{"formula": "orthorhombic Sb2OS2", "sg": "#62", "case": "carriers: electrons", "xc": "HSE06 with spin-orbit coupling where it matters, over all directions", "electron effective mass [m_0]": 0.57}